Task: estimate the PBE result for cubic perovskite O₃PbSn.
Answer: Hill shear modulus 80.33 GPa, modulus of elasticity (Hill average) 203.4 GPa, stiffness matrix element C11 260.6 GPa, stiffness matrix element C12 87.12 GPa and stiffness matrix element C44 76.30 GPa